Formula, System, Theory, Remark, Result
bilayer of GaSe-type In2SSe (Se-In-In-S from the bottom) on InSe with its upper layer shifted 5/12 of the cell's long diagonal from AbbA AbbA stacking, "sites lettered from the bottom, anions in capitals, strained to a common lattice, AbbA BccB is at 1/3", r²SCAN+rVV10, not checked against measurements, "total energy minus that of the AbbA BccB stacking sequence 9.97 meV per unit cell; vertical distance between the nearest atomic planes of adjacent layers 3.214 Å; out-of-plane potential difference (top minus bottom, in vacuum) -177.1 mV"
parallel bilayer of GaSe with its upper layer shifted 5/12 of the cell's long diagonal from AbbA AbbA stacking, "sites lettered from the bottom, anions in capitals, AbbA BccB is at 1/3", r²SCAN+rVV10, not checked against measurements, "total energy minus that of the AbbA BccB stacking sequence 7.81 meV per unit cell; vertical distance between the nearest atomic planes of adjacent layers 3.368 Å; out-of-plane potential difference (top minus bottom, in vacuum) -11.3 mV"
a parallel bilayer of InSe in AbbA AbbA stacking, "at -1% biaxial strain, sites lettered from the bottom, anions in capitals", DFT-LDA, not checked against measurements, total energy minus that of the AbbA BccB stacking sequence 76.22 meV per unit cell; vertical distance between the nearest atomic planes of adjacent layers 3.693 Å
parallel bilayer of GaSe-type AlTe on InSe in AbbA CaaC stacking, "sites lettered from the bottom, anions in capitals, strained to a common lattice", HSE06-D3(BJ) on r²SCAN+rVV10 geometries, "not checked against measurements; sensitive to the layer spacing, which this method didn't relax", total energy minus that of the AbbA BccB stacking sequence 2.34 meV per unit cell